Relaxed structures from a DFT study of the reaction Ga-O-H* + TiCl4 → Ga-O-TiCl3* + HCl (next cycle's ligand exchange; following O-H* + GaMe3 → O-GaMe2* + CH4 and then O-GaMe2* + H2O → O-GaMe(OH)* + CH4 and then O-GaMe(OH)* + H2O → O-Ga(OH)2* + CH4; the grafted Ga is bonded to one O and one OH of the surface) on α-cristobalite SiO2(101) with 4.9 single silanols per nm²

They can include metastable forms, forms that only their symmetry keeps from distorting, and reference structures, such as a clean host or a free molecule. Many lattices were held, and may come from another functional. Learned potentials proposed many of the starting structures, and made any amorphous part.

A slab (3 Cl, 1 Ga, 16 H, 66 O, 32 Si and 1 Ti atoms), relaxed in r2SCAN+rVV10 with the first 40 atoms held:
119
Lattice="12.8567 0 0 -2.0524 12.6918 0 0 0 25" pbc="T T F"
H 7.08 2.814 6
H 3.353 5.987 6
H -0.375 9.16 6
H 8.755 12.333 6
H 1.73 0.184 6.474
H 10.859 3.357 6.474
H 7.132 6.53 6.474
H 3.405 9.703 6.474
O 5.86 1.102 7.332
O 2.133 4.275 7.332
O 11.262 7.448 7.332
O 7.535 10.621 7.332
Si 6.589 2.542 7.355
Si 2.862 5.715 7.355
Si -0.866 8.888 7.355
Si 8.264 12.061 7.355
Si 2.254 0.294 7.843
O 9.266 0.518 7.774
Si 11.383 3.467 7.843
O 5.539 3.691 7.774
Si 7.656 6.64 7.843
O 1.812 6.864 7.774
Si 3.929 9.813 7.843
O 10.942 10.037 7.774
O 0 2.816 7.898
O 9.129 5.989 7.898
O 5.402 9.162 7.898
O 1.675 12.335 7.898
Si 5.232 0.017 8.345
O 2.383 1.84 8.29
Si 1.505 3.19 8.345
O 11.512 5.013 8.29
Si 10.634 6.363 8.345
O 7.785 8.186 8.29
Si 6.907 9.536 8.345
O 4.058 11.358 8.29
O 7.806 2.577 8.414
O 4.078 5.75 8.414
O 0.351 8.923 8.414
O 9.48 12.096 8.414
Si 1.645 8.064 8.847
Si 9.107 1.719 8.857
O 10.409 2.673 8.867
Si 5.378 4.897 8.86
O 6.684 5.848 8.865
O 2.955 9.015 8.868
Si 10.781 11.237 8.852
O -0.774 12.194 8.865
O 5.234 0.656 9.832
O 1.534 3.829 9.823
O 10.65 7.007 9.823
O 6.976 10.16 9.829
O 1.395 7.464 10.323
O 10.584 10.652 10.341
O 8.919 1.149 10.366
O 5.187 4.384 10.383
O 0.078 2.152 11.227
O 9.236 5.311 11.24
O 5.491 8.482 11.208
O 1.732 11.673 11.239
Si 4.553 0.403 11.272
Si 0.862 3.571 11.263
Si 9.996 6.745 11.27
Si 6.315 9.874 11.262
O -0.165 4.774 11.593
O 8.96 7.933 11.624
O 5.274 11.086 11.558
O 3.578 1.619 11.665
Si 1.91 7.663 11.841
Si 9.405 1.347 11.902
Si 5.648 4.572 11.929
Si 11.076 10.853 11.873
O 3.385 7.021 11.99
O 7.126 3.969 12.149
O -0.317 10.214 12.092
O 10.878 0.753 12.155
O 2.066 9.226 12.207
O -1.65 12.421 12.24
O 9.466 2.901 12.319
Si 4.885 7.493 12.341
O 5.752 0.379 12.381
Si 12.439 1.111 12.376
O 2.012 3.594 12.395
Si 8.679 4.311 12.395
O 5.741 6.124 12.401
O 11.164 6.772 12.386
O 7.429 9.891 12.426
Si 1.226 10.604 12.368
Si -0.385 5.894 12.746
Si 5.037 12.231 12.651
O 8.354 0.508 12.835
Si 3.336 2.757 12.809
O 0.895 6.882 12.831
Si 8.781 9.053 12.792
O 10.013 10.098 12.821
O 4.612 3.754 12.856
O 4.975 8.388 13.709
O -0.171 1.793 13.833
O 8.894 5.023 13.845
O 1.481 11.232 13.816
H 4.931 10.441 14.062
O 4.646 11.382 14.064
H 0.732 1.732 14.183
O 2.983 2.119 14.245
H 9.802 5.031 14.184
O -0.742 5.172 14.16
O 8.631 8.364 14.242
H -0.352 4.307 14.333
H 8.539 7.405 14.28
H 4.884 7.961 14.578
H 3.657 1.605 14.75
Ga 2.828 11.557 14.932
O 4.805 0.569 15.49
O 3.121 10.215 16.133
H 5.351 0.798 16.247
Cl 4.727 7.499 16.768
Ti 3.917 9.463 17.46
Cl 5.566 10.801 18.025
Cl 2.512 9.203 19.12

A slab (3 Cl, 1 Ga, 16 H, 66 O, 32 Si and 1 Ti atoms), relaxed in r2SCAN+rVV10 with the first 40 atoms held:
119
Lattice="12.8567 0 0 -2.0524 12.6918 0 0 0 25" pbc="T T F"
H 7.08 2.814 6
H 3.353 5.987 6
H -0.375 9.16 6
H 8.755 12.333 6
H 1.73 0.184 6.474
H 10.859 3.357 6.474
H 7.132 6.53 6.474
H 3.405 9.703 6.474
O 5.86 1.102 7.332
O 2.133 4.275 7.332
O 11.262 7.448 7.332
O 7.535 10.621 7.332
Si 6.589 2.542 7.355
Si 2.862 5.715 7.355
Si -0.866 8.888 7.355
Si 8.264 12.061 7.355
Si 2.254 0.294 7.843
O 9.266 0.518 7.774
Si 11.383 3.467 7.843
O 5.539 3.691 7.774
Si 7.656 6.64 7.843
O 1.812 6.864 7.774
Si 3.929 9.813 7.843
O 10.942 10.037 7.774
O 0 2.816 7.898
O 9.129 5.989 7.898
O 5.402 9.162 7.898
O 1.675 12.335 7.898
Si 5.232 0.017 8.345
O 2.383 1.84 8.29
Si 1.505 3.19 8.345
O 11.512 5.013 8.29
Si 10.634 6.363 8.345
O 7.785 8.186 8.29
Si 6.907 9.536 8.345
O 4.058 11.358 8.29
O 7.806 2.577 8.414
O 4.078 5.75 8.414
O 0.351 8.923 8.414
O 9.48 12.096 8.414
Si 1.646 8.063 8.847
Si 9.109 1.721 8.85
O 10.408 2.677 8.867
Si 5.376 4.892 8.854
O 6.679 5.849 8.867
O 2.954 9.017 8.868
Si 10.784 11.238 8.853
O -0.773 12.197 8.864
O 5.238 0.663 9.829
O 1.539 3.856 9.808
O 10.638 7.005 9.826
O 6.932 10.158 9.838
O 5.18 4.311 10.348
O 1.41 7.461 10.324
O 10.62 10.657 10.349
O 8.943 1.136 10.353
O 0.104 2.178 11.209
Si 0.873 3.604 11.249
Si 4.569 0.414 11.274
O 9.2 5.378 11.294
Si 9.999 6.788 11.291
O 5.498 8.507 11.297
Si 6.31 9.905 11.301
O 1.789 11.665 11.263
O -0.161 4.795 11.585
O 9.002 8.01 11.64
O 5.288 11.125 11.639
O 3.563 1.606 11.666
Si 1.941 7.645 11.84
Si 9.465 1.38 11.869
Si 5.676 4.499 11.879
Si -1.721 10.882 11.872
O 3.408 6.983 11.982
O 10.925 0.758 12.135
O 7.149 3.874 12.084
O -0.263 10.236 12.114
O 9.552 2.943 12.233
O 2.111 9.207 12.207
O -1.587 12.455 12.212
O 5.795 6.062 12.279
Si 4.92 7.417 12.346
O 5.771 0.433 12.381
Si 12.482 1.132 12.359
O 2.038 3.634 12.364
Si 8.677 4.297 12.387
O 11.184 6.797 12.39
O 7.459 9.946 12.431
Si 1.29 10.591 12.387
Si -0.373 5.907 12.749
Si 5.077 12.327 12.676
O 8.405 0.591 12.83
Si 3.333 2.765 12.794
O 4.641 3.72 12.845
O 0.917 6.884 12.834
Si 8.823 9.135 12.803
O 10.07 10.155 12.839
O -0.133 1.812 13.818
O 5.062 8.127 13.803
O 1.568 11.198 13.843
O 8.793 4.899 13.886
H 0.779 1.783 14.153
O 2.931 2.148 14.226
H 9.678 5.096 14.22
O -0.715 5.183 14.162
O 4.702 11.672 14.18
H -0.373 4.292 14.304
O 8.722 8.493 14.281
H 7.961 7.939 14.477
H 4.739 7.648 14.579
H 5.343 11.094 14.648
H 3.579 1.627 14.761
Ga 2.864 11.654 14.967
O 4.637 0.627 15.579
H 5.264 0.958 16.227
O 3.277 10.391 16.236
Cl 6.386 10.051 16.34
Cl 4.043 7.289 16.758
Ti 4.39 9.452 17.136
Cl 4.221 9.931 19.265

A slab (3 Cl, 1 Ga, 16 H, 66 O, 32 Si and 1 Ti atoms), relaxed in r2SCAN+rVV10 with the first 40 atoms held:
119
Lattice="12.8567 0 0 -2.0524 12.6918 0 0 0 25" pbc="T T F"
H 7.08 2.814 6
H 3.353 5.987 6
H -0.375 9.16 6
H 8.755 12.333 6
H 1.73 0.184 6.474
H 10.859 3.357 6.474
H 7.132 6.53 6.474
H 3.405 9.703 6.474
O 5.86 1.102 7.332
O 2.133 4.275 7.332
O 11.262 7.448 7.332
O 7.535 10.621 7.332
Si 6.589 2.542 7.355
Si 2.862 5.715 7.355
Si -0.866 8.888 7.355
Si 8.264 12.061 7.355
Si 2.254 0.294 7.843
O 9.266 0.518 7.774
Si 11.383 3.467 7.843
O 5.539 3.691 7.774
Si 7.656 6.64 7.843
O 1.812 6.864 7.774
Si 3.929 9.813 7.843
O 10.942 10.037 7.774
O 0 2.816 7.898
O 9.129 5.989 7.898
O 5.402 9.162 7.898
O 1.675 12.335 7.898
Si 5.232 0.017 8.345
O 2.383 1.84 8.29
Si 1.505 3.19 8.345
O 11.512 5.013 8.29
Si 10.634 6.363 8.345
O 7.785 8.186 8.29
Si 6.907 9.536 8.345
O 4.058 11.358 8.29
O 7.806 2.577 8.414
O 4.078 5.75 8.414
O 0.351 8.923 8.414
O 9.48 12.096 8.414
Si 9.109 1.721 8.851
O 10.409 2.677 8.867
Si 5.378 4.893 8.854
O 6.68 5.85 8.865
Si 1.649 8.063 8.851
O 2.953 9.021 8.867
Si 10.782 11.237 8.856
O -0.774 12.196 8.865
O 5.219 0.663 9.829
O 1.52 3.849 9.812
O 10.659 7.014 9.819
O 6.923 10.173 9.83
O 1.443 7.464 10.335
O 8.938 1.149 10.358
O 5.198 4.312 10.352
O 10.598 10.657 10.352
O 0.086 2.178 11.236
O 9.179 5.368 11.225
Si 4.529 0.442 11.27
Si 0.847 3.61 11.253
Si 9.975 6.78 11.255
O 5.451 8.533 11.262
Si 6.263 9.928 11.277
O 1.714 11.71 11.271
O 3.547 1.659 11.65
O -0.192 4.806 11.576
O 8.963 7.996 11.578
O 5.255 11.157 11.611
Si 9.433 1.392 11.884
Si 5.667 4.54 11.888
Si 1.926 7.683 11.865
Si 11.08 10.868 11.889
O 7.139 3.927 12.148
O 3.394 7.056 12.096
O -0.315 10.24 12.143
O 10.891 0.779 12.171
O 5.794 6.11 12.242
O 2.064 9.253 12.205
O -1.654 12.438 12.245
O 9.525 2.956 12.251
O 5.727 0.45 12.379
Si 12.453 1.137 12.388
O 2.01 3.67 12.369
Si 8.681 4.329 12.373
O 11.127 6.795 12.391
Si 4.926 7.465 12.378
O 7.414 9.961 12.412
Si 1.235 10.628 12.398
Si -0.407 5.925 12.733
Si 5.031 12.34 12.67
O 8.359 0.606 12.829
Si 3.315 2.807 12.79
O 4.615 3.772 12.843
O 0.87 6.913 12.822
Si 8.747 9.097 12.752
O 10.009 10.104 12.834
O -0.141 1.815 13.843
O 8.924 5.015 13.831
O 5.079 8.124 13.854
O 1.515 11.239 13.851
O -0.765 5.2 14.147
H 0.778 1.796 14.159
O 2.914 2.182 14.218
H 9.835 4.974 14.159
H 5.964 8.153 14.24
O 8.423 8.359 14.162
O 4.642 11.658 14.154
H -0.339 4.356 14.339
H 8.772 7.47 14.298
H 5.274 11.077 14.63
H 3.575 1.683 14.765
Ga 2.805 11.717 14.973
O 4.66 0.723 15.525
H 5.114 0.935 16.347
Cl 6.34 10.115 16.337
O 3.217 10.529 16.312
Ti 4.45 10.422 17.502
Cl 4.553 12.425 18.427
Cl 4.034 8.829 18.946
